Simulation summary

## As2Co [Pbca]
r2SCAN results
theoretical energy band gap: 0.58 eV
experiment: As2Co (P21/c): band gap 0.35 eV (thermal gap, approximate)

## Mn2NiSb4Sr2 [P4mm]
PBE results
ρ_calc: 6.15 g/cm3
energy above the convex hull of competing phases: 40 meV/atom
cohesive energy (E_coh): 3.42 eV per atom
total DOS at the Fermi energy: 0.53 per eV per atom

## MgN4Ni2W [I4/mmm]
r2SCAN results
largest atom-resolved magnetic moment: 1.21 μB
volume magnetization μ0M: 0.00 T
spin polarization ratio at the Fermi energy (absolute value): 0.0 %
ferromagnetic stabilization energy relative to the lowest competing magnetic order: -224 meV per magnetic atom

## F12K3Mn2Rb [P-4m2]
r2SCAN+U results
heat of formation: -2.93 eV per atom

## BrCl2Ir [C2/m]
r2SCAN+rVV10 results
ρ_calc: 6.08 g/cm3
energy above the convex hull of competing phases: 2 meV/atom
cohesive energy (E_coh): 3.56 eV per atom

## monoclinic Y2O3 [C2/m]
the RPA on formation and cohesion (on PBEsol's orbitals) results
compound formation energy from RPA total energies: -3.84 eV per atom
cohesive energy in the random-phase approximation: 6.89 eV per atom
experiment: Y2O3 (Ia-3): formation enthalpy -1900 kJ/mol (298 K); Y2O3 (cubic, Ia-3): cohesive energy 7.2726 eV per atom (0 K)

## AsB3 [R3]
r2SCAN results
magnetic moment: 0.00 Bohr magnetons per atom

## F4K2Pd [C2/m]
DD-r2SCANH with spin-orbit coupling results
energy by which the lowest direct gap exceeds the band gap with the DD-r2SCANH functional: 0.09 eV

## ordered Na2Se0.75S0.25 [I4/mmm]
r2SCAN results
magnetic moment: 0.00 Bohr magnetons per atom

## RbCr3O8 [P-3m1]
r2SCAN results
theoretical min. direct gap: 1.66 eV

## As2Ge3Te6 [R-3m]
r2SCAN+D4 results
atomic volume: 27.2 A^3/atom

## LiCrMoCl7 [Pc]
r2SCAN results
ρ_calc: 2.45 g/cm3
cohesive energy (E_coh): 3.48 eV per atom